r²SCAN+rVV10 predicts that hexagonal lanthanum monoiodide [P6_3/mmc] has a density of 6.73 g/cm³ and a cohesive energy of 4.13 eV/atom. DFT (r2SCAN) gives triclinic Na3LiIrO4 [P-1] a density of 4.71 g/cm³, an energy above competing phases of 42 meV/atom and a cohesive energy of 4.07 eV/atom. r²SCAN+U predicts that FeO [P21/c] has a density of 5.79 g/cm³. When FeO (wüstite, Fm-3m) is measured, the density is 5.7 g/cm³. DFT-PBE predicts that tetragonal Ba2ZnF6 [I4/mmm] has a density of 5.29 g/cm³, an energy above competing phases of 28 meV/atom and a cohesive energy of 4.65 eV/atom. DFT (r2SCAN) predicts that tetragonal U2RuIr5 [P4/mmm] has a density of 19.75 g/cm³, an energy above competing phases of 0 meV/atom, a cohesive energy of 7.26 eV/atom and a states at Fermi level of 0.66 per eV per atom. DFT-PBE predicts that C40 VSi2 [P6222] has a density of 4.64 g/cm³, an energy above competing phases of -151 meV/atom, a cohesive energy of 5.32 eV/atom and a states at Fermi level of 0.70 per eV per atom. In experiments on VSi2 (P6222), the density is 4.71 g/cm³ (CrSi2 type, X-ray density). DFT-PBE gives tetragonal V11Ga5 [I422] a density of 6.71 g/cm³, an energy above competing phases of 79 meV/atom, a cohesive energy of 4.63 eV/atom and a states at Fermi level of 1.18 per eV per atom. r²SCAN+U gives triclinic NbMoO2F4 [P-1] a density of 3.91 g/cm³. DFT (r2SCAN) gives hexagonal BaRh3Pb2 [P6/mmm] a density of 10.71 g/cm³, an energy above competing phases of 36 meV/atom, a cohesive energy of 4.31 eV/atom and a states at Fermi level of 0.38 per eV per atom. r²SCAN+rVV10 gives rhombohedral Ba2Pt [R-3m] a density of 5.86 g/cm³, an energy above competing phases of -30 meV/atom, a cohesive energy of 4.19 eV/atom and a states at Fermi level of 0.44 per eV per atom. r²SCAN+U predicts that rhombohedral CsMnCl4 [R-3] has a density of 3.01 g/cm³ and an energy above competing phases of 29 meV/atom. PBE+U predicts that cubic beryllium ferrite [Fd-3m] has a density of 4.57 g/cm³. DFT (r2SCAN) gives ThCr2Si2-type SrPd2Sb2 a density of 7.59 g/cm³, an energy above competing phases of 12 meV/atom, a cohesive energy of 3.83 eV/atom and a states at Fermi level of 0.36 per eV per atom. r²SCAN+rVV10 gives monoclinic KTcBr5 [C2/m] a density of 4.29 g/cm³, an energy above competing phases of 109 meV/atom, a cohesive energy of 3.05 eV/atom and a states at Fermi level of 0.34 per eV per atom. DFT (r2SCAN) gives tetragonal Dy4MgSb5 [I4/m] a density of 7.28 g/cm³, an energy above competing phases of 87 meV/atom and a states at Fermi level of 0.33 per eV per atom. r²SCAN+U predicts that orthorhombic U5O13 [Pmmm] has a density of 7.19 g/cm³ and an energy above competing phases of 73 meV/atom. In the lab, U5O13 (orthorhombic) shows a density of 8.38 g/cm³. r²SCAN+U+rVV10 gives Rb2MoCl4 [P4/mmm] a density of 2.99 g/cm³ and an energy above competing phases of 70 meV/atom. r²SCAN+U predicts that orthorhombic TlVCl3 [Pnma] has a density of 4.71 g/cm³ and an energy above competing phases of -16 meV/atom. DFT (r2SCAN) predicts that rhombohedral titanium(III) fluoride has a density of 3.09 g/cm³, an energy above competing phases of -180 meV/atom and a cohesive energy of 5.48 eV/atom. When TiF3 (R-3c) is measured, the density is 2.98 g/cm³ and the cohesive energy is 5.36 eV per atom (heats of formation). r²SCAN+rVV10 gives triclinic Cu3Mo2Cl9 [P1] a density of 3.94 g/cm³, an energy above competing phases of 21 meV/atom and a cohesive energy of 3.56 eV/atom. r²SCAN+rVV10 predicts that tetragonal LiPdPtZn [I4/mmm] has a density of 11.77 g/cm³, an energy above competing phases of -1 meV/atom, a cohesive energy of 4.07 eV/atom and a states at Fermi level of 0.19 per eV per atom. r²SCAN+rVV10 predicts that rhombohedral Mg2P2Se6 [R-3] (non-spin-polarized) has a density of 4.07 g/cm³ and a cohesive energy of 3.42 eV/atom. HSE06+D3 gives rhombohedral TlNdSe2 [R-3m] a density of 7.19 g/cm³ and an energy above competing phases of -3 meV/atom. DFT (r2SCAN) predicts that orthorhombic Cm3Pd2Ga5Al4 [Immm] has a density of 8.93 g/cm³, an energy above competing phases of 38 meV/atom, a cohesive energy of 4.09 eV/atom and a states at Fermi level of 0.30 per eV per atom. r²SCAN+rVV10 gives tetragonal Cs5AuBi2 [I4/mcm] a density of 5.37 g/cm³, an energy above competing phases of 109 meV/atom and a cohesive energy of 2.05 eV/atom. DFT (r2SCAN) predicts that rhombohedral CsLi2P [R-3m] has a density of 2.89 g/cm³, an energy above competing phases of -12 meV/atom and a cohesive energy of 2.46 eV/atom. DFT (r2SCAN) gives hexagonal Sc5CAs3 [P6_3/mcm] a density of 4.81 g/cm³, an energy above competing phases of 52 meV/atom, a cohesive energy of 5.26 eV/atom and a states at Fermi level of 0.54 per eV per atom. DFT-PBE gives TbWB4 [Cmmm] a density of 9.98 g/cm³, an energy above competing phases of 7 meV/atom and a states at Fermi level of 0.07 per eV per atom. DFT-PBE predicts that trigonal caesium hexafluorotitanate [P-3m1] has a density of 3.95 g/cm³, an energy above competing phases of -75 meV/atom and a cohesive energy of 4.80 eV/atom. As measured, it has a density of 4.1 g/cm³. DFT (r2SCAN) gives orthorhombic LiFeP [Pnma] a density of 3.93 g/cm³, an energy above competing phases of 49 meV/atom, a cohesive energy of 3.76 eV/atom and a states at Fermi level of 0.42 per eV per atom. DFT-PBEsol predicts that hexagonal Zr5Pb3O [P6_3/mcm] has a density of 10.11 g/cm³ and a states at Fermi level of 0.52 per eV per atom. DFT (r2SCAN) predicts that rhombohedral Fe8N7 [R-3m] has a density of 5.48 g/cm³, an energy above competing phases of 139 meV/atom, a cohesive energy of 4.73 eV/atom and a states at Fermi level of 0.32 per eV per atom.